LAK gives Al12Mo2NbTi [I4/mmm] a density of electronic states g(E) within roughly 0.4 eV on either side of the Fermi level of 0.299 states/eV per atom.
r2SCAN meta-GGA gives Sc substituting for Ta (next to 7 Mo and 1 W) in Ta6WMo5 [Immm] (16.7% Sc) a density of electronic states g(E) within roughly 0.4 eV on either side of the Fermi level of 0.956 states/eV per atom.
DFT (PBEsol) predicts that Ni substituting for Ir in IrPtSn4 [P4/mmm] (1 in 4) has a density of electronic states g(E) within roughly 0.4 eV on either side of the Fermi level of 0.324 states/eV per atom.
r2SCAN+rVV10 gives Sn substituting for In (Sn_In) (site 2 of 6) in GaIn6N2As5 [Cm] (1/18 substitution) a density of electronic states g(E) within roughly 0.4 eV on either side of the Fermi level of 0.082 states/eV per atom.
BEEF-vdW predicts that neutral N in an interstitial position (N_i) in Cu2Co3 [Cm] (30-atom supercell) has a density of electronic states g(E) within roughly 0.4 eV on either side of the Fermi level of 1.035 states/eV per atom, a spin polarization ratio near the Fermi energy of -64.02 % and a highest spin moment of any atom of 1.697 μB.
r2SCAN meta-GGA gives a neutral Ir vacancy (site 2 of 3) in TaIr5 [Cmmm] (36-atom cell) a density of electronic states g(E) within roughly 0.4 eV on either side of the Fermi level of 0.677 states/eV per atom.
r2SCAN meta-GGA gives Sc substituting for Y (Sc_Y) in AlB2-type YSi2 (1/8 substitution) a density of electronic states g(E) within roughly 0.4 eV on either side of the Fermi level of 0.508 states/eV per atom.
WC predicts that TmPd2In [Fm-3m] has a density of electronic states g(E) within roughly 0.4 eV on either side of the Fermi level of 1.487 states/eV per atom, a spin polarization ratio near the Fermi energy of -66.77 % and a highest spin moment of any atom of 1.713 μB.